DFT results

At the DFT (PBEsol) level, an isolated Co adatom on 2 ML of pseudomorphic Ti on Ta(110) (remark: functionals disagree on its spin; the added element's arrangement is assumed) shows a shortest distance to an Ti atom at the transition state of the lowest-barrier hop of 2.17 angstrom, a transition-state height above the clean surface's topmost atom, for the lowest-barrier hop of 1.58 angstrom and an adatom spin moment magnitude (Hirshfeld) at the lowest-barrier hopping saddle point of 0.00 Bohr magnetons.

According to RPBE//rev-vdW-DF2, the reaction Ir(Me-amd)(CO)2* → Ir(CO)2* + Me-amd* on Ir(111) precovered with 11.2 Al per nm² (1.61 nm² cell, Me-amd: N,N'-dimethylacetamidinate) (remark: the surface itself rearranges; the search may have missed a lower arrangement of the layer) has an energy of the activated complex relative to the reactant in the gas phase of -1.98 eV.

At the r²SCAN+rVV10 level, a gain peak (mostly the antisymmetric deformation of CH3 bonded to N; the higher in wavenumber of 2 such) in the infrared difference spectrum (after less before, reacting groups only, field normal to the surface, 20 cm-1 line width) of the step SiMe3(NMe2) → SiMe3* + NMe2* on bare (111)-oriented Al (cell covering 1.1 square nanometres) (remark: not checked against measurements; the product may have lower forms) shows a per-cell gain in infrared absorption intensity, given as that of one equally tall line of 2.4 km/mol.

At the ωB97M-V/SMD//B3LYP-D4 level, the splitting of the silicon–hydrogen bond of SiH₂(GeH₃)–H (a cluster mimicking SiGe) by the NH₂O⁻ anion in water (3 additional explicit water molecules, 1 M etchant, associative mechanism) (remark: this method missed its lab check) shows an effective activation Gibbs energy at 25 °C (maximum rise above the lowest preceding minimum, reactants included) of 71.0 kJ mol⁻¹, a log10 of the pseudo-first-order Eyring rate constant per bond in s⁻¹ at 25 °C and 1 mol/L etchant of 0.4 and a dilute-limit log k at 25 °C (k = second-order Eyring rate constant per bond in M⁻¹ s⁻¹) of 0.4.

According to LAK on r²SCAN geometries, selenium-doped GaAlAs₂ (P-4m2) containing 6.8×10²⁰ cm⁻³ of substitutional Se_As (3.12% of that sublattice) (chemically ordered alloy, periodic neutral impurities, r2SCAN lattice of the undoped host, spin-orbit coupling neglected) (remark: not checked against measurements) has a ΔE_V on doping (host-core aligned) of -0.068 eV, an unfolded spectral weight of the valence band maximum of 98 %, a proportion of the VBM wavefunction residing on Se of 1.4 %, a conduction-band shift ΔE_c relative to the undoped crystal, aligned at the host cores of -0.073 eV, a conduction-band-edge spectral weight after doping of 96 % and a proportion of the CBM wavefunction residing on Se of 2.4 %.

At the rev-vdW-DF2 level, CH₃OH* → CH₂OH* + H* on Ru(0001) with 1.3 hfac ligands per nm² preadsorbed (1.59 nm² cell, hfac: hexafluoroacetylacetonate) (remark: not checked against measurements) shows a ΔE_rxn (species adsorbed separately) of -0.17 eV.

According to HSE06 ΔSCF on r²SCAN+rVV10 geometries, an O atom (in C4FeO4; bonded to C; O-C 1.15 Å; one of 2 alike) of the adsorbed product of the step Fe(CO)5 → Fe(CO)4* + CO on α-cristobalite SiO₂(101) slab with single (Q3) silanols at a coverage of 4.9 nm⁻² (coverage = 0.61/nm2) (remark: its lab check passed, but had no case like this; the product may have lower forms; less sure, as electrons probably drifted into a level that the hole pulls down) has an O 1s binding energy (referenced to the vacuum level of the adsorbate-free surface, calibrated to one measured line) of 538.55 eV and an O 1s core-level shift with respect to the substrate line of 0.60 eV.

According to DD-PBE0 on HSE06 geometries, the titanium-fluorine pair (Ti_{Hf}–F_{O}) in polar orthorhombic HfO₂ (Pca2₁) (charge +2, spin 1/2, on the O site with 3 Hf at a mean 2.10 Å, about C1 symmetry, nucleus: Ti with 6 O at 1.88 to 2.10 Å and 1 F at 2.47 Å, part of the defect, 2.1 Å from the atom with the most spin) (remark: transition-metal guests' couplings missed their lab check; much of the isotropic part may be the PAW potential's error; the electron may be partly the host's own; the orbital term is left out, and may be large) has a ⁴⁷Ti isotropic hyperfine coupling constant of 4.36 MHz.

According to HSE06 + transition-state theory with r²SCAN prefactors, hydrogen interstitial defect in a-In-W-O, In/W = 14/1 (simulation cell of 156 atoms, sample ID 6) (remark: a learned potential made the glass; the activation energy is too high, to judge by measurements on In-Ga-Zn oxides) has a log₁₀(D / cm² s⁻¹) in charge state +1 at 100 °C of -20.9, a log₁₀(D / cm² s⁻¹) in charge state +1 at 200 °C of -16.8, a log₁₀(D / cm² s⁻¹) in charge state +1 at 300 °C of -14.1 and a log₁₀(D / cm² s⁻¹) in charge state +1 at 400 °C of -12.3.

According to hybrid DFT (HSE06), aluminum-site germanium in alpha-Al₂O₃ (R3̄c) (net spin moment: 1 μB for charge 0, 0 μB for charge -1) (remark: one charge is never the lowest (negative U); such barriers missed their lab check, and real ones can be far lower) has a classical electron capture barrier at charge 0 from the configuration coordinate diagram of 0.17 eV, an electron capture barrier from Marcus theory (initial charge state 0) of 0.19 eV and an activation barrier for capture of a hole at charge -1, Marcus model of 1.83 eV.

At the HSE06 on r²SCAN geometries level, a Zn atom (bonded to 4 O; 3.76 Å from the defect) at an O vacancy holding one H (charge +1; as H on metal; the missing O was bonded to 1 In, 1 Ga and 1 Zn; nearest metals Ga at 1.8 Å, Zn at 1.9 Å, In at 2.3 Å, Ga at 3.2 Å and Ga at 3.5 Å) in a-InGaZnO (In:Ga:Zn = 3:2:1) (remark: such values missed their lab check; a learned potential made the glass) shows a nuclear quadrupole coupling constant C_Q of ⁶⁷Zn of -21.3 MHz.

According to DFT (PBEsol), perovskite BaTiO₃ with 1 Mg_Ti and 1 W_Ti substitutions in 8 formula units (single-domain Cm phase, lowest-energy configuration sampled, clamped at its stress-free lattice, 0 K, pseudocubic axes ordered a ≤ b ≤ c) (remark: the same calculation in r2SCAN+rVV10 missed its lab check; the cell is polar, so this may be a frozen ferroelectric's response) has a lowest principal static dielectric constant of 36.1, an intermediate principal static relative permittivity of 91.0 and a maximum static dielectric eigenvalue ε_max of 112.

According to rev-vdW-DF2, C* on O-precovered, Al/Co-terminated CoAl(110) (6.6 O/nm²) (0.91 nm² of surface per periodic cell) has a q_Bader(ads) of -1.31 e, an adsorbate-induced work function change of 0.04 eV and a top harmonic vibrational frequency of the adsorbed species of 671 cm⁻¹.

At the r²SCAN+rVV10 on rescaled rev-vdW-DF2 geometries level, atomic P on the Si-terminated (112) surface of tetragonal WSi₂ (1.2 P/nm², most stable site) (remark: the same calculation in rev-vdW-DF2 missed its lab check on pure metals) shows a ΔE_P = E(P*) + (3/2) E(H₂, gas) − E(*) − E(PH₃, gas) of -1.03 eV.

According to rev-vdW-DF2//r²SCAN+rVV10, BCl₃ on the fluorinated (111) surface of bixbyite In₂O₃ carrying 10.1 F atoms per nm² (molecular adsorbate, areal density 0.56 nm⁻²) (remark: not checked against measurements; one of several forms of this termination; a bond of the surface opens) has an adsorption energy, negative when adsorption is favourable of -1.37 eV.

According to r²SCAN+rVV10, the band of the O-H stretch of OH bonded to Al (one mode per cell) at the reacting site after the step O-AlMe(OiPr)* + H2O → O-Al(OH)(OiPr)* + CH4 (earlier: AlMe2(OiPr) monomer binds at O-H and loses Me as CH4) on amorphous InGaZnO4 with 6.9 OH per nm² (1.2 nm² cell) (remark: not checked against measurements; one small patch, and a learned potential made the glass; the product may have lower forms) has an IR intensity per cell with the field normal to the surface of 18 km/mol.

At the PBE0-D3(BJ)/SMD//B3LYP-D4 level, Si–Si bond rupture in aqueous medium with HF₂⁻ as the etching species (silicon represented by the cluster SiH(SiH₃)₂–SiH₃) (1 further explicit water, etchant at 1 mol/L, associative path) (remark: this method missed its lab check; rough, as its top isn't a saddle; with so few waters the barrier may be far off) shows an effective activation Gibbs energy at 25 °C (maximum rise above the lowest preceding minimum, reactants included) of 127.1 kJ mol⁻¹ and a log10 of the pseudo-first-order Eyring rate constant per bond in s⁻¹ at 25 °C and 1 mol/L etchant of -9.5.

At the rev-vdW-DF2 level, CH2CCHNH2 adsorbed on Al/Cu-terminated θ-CuAl2(101) shows a d(N–H) in the adsorbate of 1.03 angstrom.

At the HSE06 ΔSCF on r²SCAN geometries level, Hf on Al's site next to Sc on Al's site in wurtzite AlN (P63mc) (charge +1, atom: N with 2 Al at 1.88 to 1.89 Å, 1 Hf at 2.01 Å and 1 Sc at 2.10 Å, 2.0 Å from the defect) (remark: such values missed their lab check) shows a N 1s XPS chemical shift relative to the defect-free host of 0.48 eV.

According to rev-vdW-DF2, Al(CH₃)₂Cl on Al/Cu-terminated η2-CuAl(001) (axis setting b < c < a) has a d_min(Al–Cu), adsorbate Al to surface Cu of 2.37 angstrom, a shortest aluminum-aluminum bond from adsorbate to surface of 2.70 angstrom, a d_min(C–Al), adsorbate C to surface Al of 2.18 angstrom, a d_min(Cl–Al), adsorbate Cl to surface Al of 2.38 angstrom, a longest aluminum-carbon bond length in the adsorbate of 2.19 angstrom and a d(Al–Cl) in the adsorbate of 2.37 angstrom.

According to LAK on r²SCAN geometries, an O atom (bonded to 3 In and 1 Ga at 1.89 to 2.49 Å) in a-InGaZnO (In:Ga:Zn = 1:2:1) (defect-free quenched configuration #7) (remark: such values missed their lab check; a learned potential made the glass) has a C_Q(¹⁷O) of -1.54 MHz.

According to PBEsol ΔSCF on r²SCAN+rVV10 geometries, an As atom (bonded to 3 H, and to Zr of the surface) of intact adsorbed AsH3 on (1̄11)-oriented monoclinic ZrO₂ after surface hydroxylation (4.5 × 10¹⁴ OH/cm² in bridging sites) (coverage = 0.75/nm2) (remark: its lab check passed, but had no case like this; its calibration, in a metal, may not carry over) has an As 3d5/2 binding energy (referenced to the vacuum level of the adsorbate-free surface, calibrated to one measured line) of 47.88 eV.

According to RPBE//r²SCAN+rVV10, initially clean ZrN(100) after adsorption of 1.2 O atoms per nm² (simulation cell with a 0.84 nm² cross-section parallel to the surface) (remark: a rebuilt layer, which a real surface needn't reach) has a work function Φ of 3.51 eV and a work function change relative to the unmodified surface of 1.38 eV.

At the B3LYP-D4/C-PCM level, Si–Ge bond cleavage in Si(OH)₂F-GeH₃ (a cluster model of SiGe) by HF₂⁻ in aqueous solution (3 additional explicit water molecules, 1 M etchant, associative mechanism) (remark: this method missed its lab check; ωB97M-V's barriers for Ge and SiGe are far above those from measured etch rates) shows a Gibbs free energy at 25 °C of the upper point relative to the lower point (points taken from the ωB97M-V barrier) of 61.7 kJ mol⁻¹.